First-principles data

According to RPBE on rescaled r2SCAN geometries, an unsupported (110) film with a thickness of 0.99 nm, made of copper dialuminide in I4/mcm, tetragonal (ordered chlorine adsorption at 4.9 atoms/nm² on the upper face of a slab of 9 atomic planes, each side ending in Al initially 1.35 Å from the Al plane beneath, conduction along [11̄1̄] at 300 K) (remark: not checked against measurements) has a Sharvin conductance per unit width with EF shifted by -0.2 eV of 7.20 G₀/nm, a Sharvin conductance per unit width with EF shifted by -0.1 eV of 7.48 G₀/nm, a Sharvin conductance per unit width with EF shifted by +0.1 eV of 6.59 G₀/nm and a Sharvin conductance per unit width with EF shifted by +0.2 eV of 6.86 G₀/nm.
According to r²SCAN, an unsupported (110) film with a thickness of 0.22 nm, made of Os₂Al₃ in I4/mmm, tetragonal (1-atomic-layer slab, [11̄0] transport direction, 300 K) (remark: not checked against measurements; magnetic here, unlike the bulk, perhaps spuriously) has a Sharvin conductance per unit width with EF shifted by -0.2 eV of 3.28 G₀/nm, a Sharvin conductance per unit width with EF shifted by -0.1 eV of 3.39 G₀/nm, a Sharvin conductance per unit width with EF shifted by +0.1 eV of 3.08 G₀/nm and a Sharvin conductance per unit width with EF shifted by +0.2 eV of 2.77 G₀/nm.
At the PBEsol on rescaled r2SCAN geometries level, an unsupported (0001) film with a thickness of 3.11 nm, made of Pt₂Al₃ in P3̄m1, trigonal (atomic layers: 30, termination: Al on Pt (both faces), unrelaxed first interlayer spacing: 0.97 Å, temperature: 300 K, current direction: [112̄0]) (remark: not checked against measurements) shows a ballistic Landauer conductance per width of 19.5 G₀/nm, a Sharvin conductance per unit cross section GSh/A of 0.486 ×10¹⁵ S/m², a (G_bal/A)/(G_bal/A)_bulk of 1.00 and a σ/σ_bulk (same constant τ) of 0.923.
According to RPBE on rescaled r2SCAN geometries, a free-standing 0.74 nm thick (10-11) film of VSi2 in P6222 (16 atomic layers, both faces Si-terminated and cut 0.60 Å above the next Si layer, 300 K, current along [1-210]) (remark: not checked against measurements; functionals differ widely on its moments) has a ballistic Landauer conductance per width of 2.71 G₀/nm, a Sharvin conductance per unit cross section GSh/A of 0.280 ×10¹⁵ S/m², a (G_bal/A)/(G_bal/A)_bulk of 0.672, a σ/σ_bulk (same constant τ) of 0.379 and a majority-spin ballistic conductance fraction G_maj/(G_maj + G_min) of 44 %.
At the PBEsol on rescaled r2SCAN geometries level, an unsupported (110) film with a thickness of 1.49 nm, made of gold dialuminide in Fm3̄m, cubic (7-atomic-layer film with current flowing along [11̄0] at 300 K) (remark: not checked against measurements) shows a Sharvin conductance per unit width with EF shifted by -0.2 eV of 13.4 G₀/nm, a Sharvin conductance per unit width with EF shifted by -0.1 eV of 13.3 G₀/nm, a Sharvin conductance per unit width with EF shifted by +0.1 eV of 12.9 G₀/nm and a Sharvin conductance per unit width with EF shifted by +0.2 eV of 12.0 G₀/nm.
At the PBEsol on rescaled r2SCAN geometries level, an unsupported (101̄0) film with a thickness of 0.78 nm, made of tantalum disilicide in P6₂22, hexagonal (11-layer slab, Si-terminated on both sides, outermost Si–Si interlayer spacing 0.66 Å before relaxation, transport along [12̄10] at 300 K) (remark: not checked against measurements) shows a Sharvin conductance per unit width with EF shifted by -0.2 eV of 4.35 G₀/nm, a Sharvin conductance per unit width with EF shifted by -0.1 eV of 2.69 G₀/nm, a Sharvin conductance per unit width with EF shifted by +0.1 eV of 2.87 G₀/nm and a Sharvin conductance per unit width with EF shifted by +0.2 eV of 2.30 G₀/nm.
According to RPBE on rescaled r2SCAN geometries, an unsupported (110) film with a thickness of 2.95 nm, made of titanium monoaluminide in P4/mmm, tetragonal (21-layer film with Al termination top and bottom, indexed on the four-atom cell, 300 K, I ∥ [11̄0]) (remark: not checked against measurements; functionals differ widely on its moments) has a ballistic Landauer conductance per width of 26.9 G₀/nm, a Sharvin conductance per unit cross section GSh/A of 0.698 ×10¹⁵ S/m², a (G_bal/A)/(G_bal/A)_bulk of 0.828 and a σ/σ_bulk (same constant τ) of 0.735.
At the r²SCAN level, an unsupported (001) film with a thickness of 1.94 nm, made of zirconium trialuminide in I4/mmm, tetragonal (D0_23, 13-layer slab, both surfaces Al-terminated, cut 2.14 Å above the underlying Al/Zr layer, T = 300 K, transport along [010]) (remark: not checked against measurements) shows a Sharvin conductance per unit width with EF shifted by -0.2 eV of 9.80 G₀/nm, a Sharvin conductance per unit width with EF shifted by -0.1 eV of 11.4 G₀/nm, a Sharvin conductance per unit width with EF shifted by +0.1 eV of 13.1 G₀/nm and a Sharvin conductance per unit width with EF shifted by +0.2 eV of 13.5 G₀/nm.
According to PBEsol + non-self-consistent spin-orbit coupling on rescaled r2SCAN geometries, a free-standing 3.95 nm thick (110) film of Ir in Fm-3m (29 atomic layers, 300 K, current along [1-10]) (remark: not checked against measurements; a lower magnetic state may have been missed) has a Sharvin conductance per unit width with EF shifted by -0.2 eV of 69.0 G₀/nm, a Sharvin conductance per unit width with EF shifted by -0.1 eV of 72.2 G₀/nm, a Sharvin conductance per unit width with EF shifted by +0.1 eV of 73.0 G₀/nm and a Sharvin conductance per unit width with EF shifted by +0.2 eV of 74.2 G₀/nm.
At the RPBE on rescaled r2SCAN geometries level, a free-standing 1.19 nm thick (111) film of Au in Fm-3m (5 atomic layers, with 6.8 N atoms/nm² adsorbed in an ordered layer on the top face, 300 K, current along [1-21]) (remark: not checked against measurements) shows a ballistic Landauer conductance per width of 8.81 G₀/nm, a Sharvin conductance per unit cross section GSh/A of 0.563 ×10¹⁵ S/m², a (G_bal/A)/(G_bal/A)_bulk of 0.673, a σ/σ_bulk (same constant τ) of 0.392 and a ballistic conductance normalized to the clean-film value in the same crystallographic direction of 0.672.
At the RPBE on rescaled r2SCAN geometries level, an unsupported (111) film with a thickness of 1.1 nm, made of osmium monosilicide in Pm3̄m, cubic (13 atomic layers thick, Si-terminated top and bottom, current in the [12̄1] direction at 300 K) (remark: not checked against measurements) shows a Sharvin conductance per unit width with EF shifted by -0.2 eV of 9.21 G₀/nm, a Sharvin conductance per unit width with EF shifted by -0.1 eV of 9.66 G₀/nm, a Sharvin conductance per unit width with EF shifted by +0.1 eV of 7.02 G₀/nm and a Sharvin conductance per unit width with EF shifted by +0.2 eV of 5.99 G₀/nm.
According to PBEsol on rescaled r2SCAN geometries, an unsupported (111) film with a thickness of 0.71 nm, made of metallic silver in Fm3̄m, cubic (3 atomic layers thick, top surface covered by an ordered nitrogen overlayer at 6.9 atoms nm⁻², T = 300 K, current ∥ [101̄]) (remark: not checked against measurements) has a Sharvin conductance per unit width with EF shifted by -0.2 eV of 4.12 G₀/nm, a Sharvin conductance per unit width with EF shifted by -0.1 eV of 4.56 G₀/nm, a Sharvin conductance per unit width with EF shifted by +0.1 eV of 3.60 G₀/nm and a Sharvin conductance per unit width with EF shifted by +0.2 eV of 3.41 G₀/nm.